Simulation summary

rev-vdW-DF2 predicts that Ti(CH$_{3}$)Cl$_{3}$* → Ti(CH$_{3}$)Cl$_{2}$* + Cl* on Si/Ti-terminated Ti$_{5}$Si$_{3}$(0001) (remark: the program warned about an electronic state; it probably has a faster way to split) has a transition-state Ti–Cl bond length for the bond being broken of 2.68 Å, a transition-state imaginary-mode wavenumber with immobile slab atoms, sign dropped of 54 cm^-1, a net adsorbate charge at the transition state from Bader analysis of -0.72 e and a ZPE correction to E$_{a}$,fwd of -0.03 eV.